With r2SCAN with HSE06 band edges, we obtain for Cl on F's site in LiBeN2H5F4 [Pna21] (site 4a at 0.2 0.89 0.8) an unpaired-electron count n_unp at a net charge of +1 of 1 and an unpaired-electron count n_unp at a net charge of 0 of 0.00.